1. Mg in place of Al at the 180° domain wall on (21-30) in wurtzite AlN, an IDB* with a kink every 2½ cells, whose step moves those kinks, charge -1, one defect per 82 Å² of wall: LDA on r²SCAN+rVV10 geometries (remark: not checked against measurements; uncorrected for its images' field, which can attract the wall) Eb to the domain wall (positive if attractive) 0.077 eV, magnitude of the energy change of the defect from one domain to the other 0.000 eV
2. substitutional Yb on the Li site at the 180° (11-20) domain wall of LiNbO3 (R3c), for the Y wall, with a charge-+2 defect at (0.25, 0.25, 0.25) in rhombohedral coordinates of the non-polar parent and a wall defect density of 1 per 82 Å²: r²SCAN on r²SCAN+rVV10 geometries (remark: not checked against measurements; uncorrected for its images' field, which can attract the wall) Eb to the domain wall (positive if attractive) 0.024 eV, magnitude of the energy change of the defect from one domain to the other 0.001 eV
3. Cr-for-Al substitution at the (11-20) 180° domain wall of wurtzite-structure AlN, armchair-type inversion boundary, defect charge 0, wall area per defect 107 Å²: r²SCAN on r²SCAN+rVV10 geometries (remark: not checked against measurements) Eb to the domain wall (positive if attractive) 0.205 eV, magnitude of the energy change of the defect from one domain to the other 0.002 eV
4. Be-for-Al substitution at the (10-10) 180° domain wall of wurtzite-structure AlN, zigzag IDB* wall, defect charge q = -1, A_wall = 185 Å² per defect: r²SCAN+rVV10 (remark: not checked against measurements; uncorrected for its images' field, which can attract the wall) Eb to the domain wall (positive if attractive) 0.160 eV, magnitude of the energy change of the defect from one domain to the other 0.000 eV
5. Y substituting for Zr paired with an O vacancy at the 180° domain wall on (010) in polar orthorhombic (Pca2₁) ZrO2, DW with no tetragonal-mode reversal or polar-layer shift, charge state +1, complex at (0, 0, 0) and (-0.25, -0.25, 0.25) of the nonpolar parent, 3-coordinate O site, 54 Å² of DW per complex: LDA on r²SCAN+rVV10 geometries (remark: not checked against measurements; the wall slides freely from some places; uncorrected for its images' field, which can attract the wall) Eb to the domain wall (positive if attractive) 1.088 eV
6. La-for-Ga substitution at the (10-10) 180° domain wall of wurtzite-structure GaN, zigzag IDB* wall, defect charge q = 0, A_wall = 99 Å² per defect: HSE06 on r²SCAN+rVV10 geometries (remark: not checked against measurements) Eb to the domain wall (positive if attractive) 0.131 eV, magnitude of the energy change of the defect from one domain to the other 0.000 eV
7. Sr substituting for Hf paired with an O vacancy at the 180° domain wall on (010) in polar orthorhombic (Pca2₁) Hf0.5Zr0.5O2, DW with tetragonal motif retained and polar layers lined up, [001] layered cation order, net defect charge 0 e, frac. coords (0, 0, 0) and (0.25, -0.25, 0.25) in the nonpolar parent, O site (CN 3), 53 Å² of DW per defect: PBEsol on r²SCAN+rVV10 geometries (remark: not checked against measurements; the defect partly reverses its neighbours; the defect changes its form as the wall passes; a layer can be half reversed, so the wall's places are only nominal; the wall slides freely from some places; a lower form on the path isn't counted) Eb to the domain wall (positive if attractive) 0.424 eV
8. K in place of Ba at the 180° domain wall on (100) in tetragonal BaTiO3, with a and b clamped to SrTiO3, charge -1, defect at (0, 0, 0) of the non-polar parent's cell, one defect per 65 Å² of wall: r²SCAN on r²SCAN+rVV10 geometries (remark: not checked against measurements; uncorrected for its images' field, which can attract the wall) Eb to the domain wall (positive if attractive) 0.000 eV, magnitude of the energy change of the defect from one domain to the other 0.000 eV
9. substitutional Hf_Zr defect at the (110) 180° domain wall of Pca2_1 Hf0.5Zr0.5O2, with the tetragonal pattern reversed and the polar layers in register, cations ordered in planes that alternate along c, charge 0, defect at (0.5, 0, 0.5) of the non-polar parent's cell, one defect per 74 Å² of wall: r²SCAN+rVV10 (remark: not checked against measurements) Eb to the domain wall (positive if attractive) 0.007 eV, magnitude of the energy change of the defect from one domain to the other 0.000 eV
10. two paired substitutional Sc on Al sites at the 180° domain boundary on the (11-20) plane in wurtzite AlN, armchair IDB, q = 0, defect sites (0.333, 0.667, 0) and (-0.667, -0.333, 0) in the nonpolar reference cell, 1 complex per 107 Å² of boundary: r²SCAN+rVV10 (remark: not checked against measurements) Eb to the domain wall (positive if attractive) 0.030 eV, magnitude of the energy change of the defect from one domain to the other 0.000 eV
11. Al in place of Hf paired with a vacancy of O at the 180° domain wall on (010) in polar orthorhombic (Pca21) HfO2, with the tetragonal pattern reversed and the polar layers in register, which is locally Pbca, charge +1, defect at (0, 0, 0) and (0.25, -0.25, 0.25) of the non-polar parent's cell, 3-fold O site, one defect per 53 Å² of wall: r²SCAN+rVV10 (remark: not checked against measurements; uncorrected for its images' field, which can attract the wall) Eb to the domain wall (positive if attractive) -0.003 eV, magnitude of the energy change of the defect from one domain to the other 0.330 eV
12. C-for-N substitution at the (21-30) 180° domain wall of wurtzite-structure AlN, IDB* with kinks every 2½ cells, wall stepping by motion of these kinks, +4% biaxial strain perpendicular to the polar axis, charge state -1, one defect per 83 Å² of wall area: LDA on r²SCAN+rVV10 geometries (remark: not checked against measurements; uncorrected for its images' field, which can attract the wall) Eb to the domain wall (positive if attractive) 0.067 eV, magnitude of the energy change of the defect from one domain to the other 0.000 eV